Calculated properties

We ran transition-state theory on HSE06-D3(BJ)//r2SCAN+rVV10 on the reaction [C4H10O3Si]H* + HfCl4 → [C4H10O3Si]HfCl3* + HCl at a full inhibitor layer of butyltrihydroxysilane (bound by Si(nBu)(OH)3 + OH* → SiC4H11O3* + H2O; 4.2 per nm²), less one molecule per cell, on amorphous HfO2 with 6.7 OH per nm² (1.19 nm² cell, gas at 10 Pa) (remark: not checked against measurements; an unconfirmed saddle; one patch of a glass that a learned potential made; the reference layer relaxed to a lower form; with estimated vibrations) and found that its log10 of the net rate per site in s⁻¹ at 150 °C, ignoring competing reactions is -2.6, its log10 of the net rate per site in s⁻¹ at 250 °C, ignoring competing reactions is 0.4 and its log10 of the net rate per site in s⁻¹ at 350 °C, ignoring competing reactions is 2.3.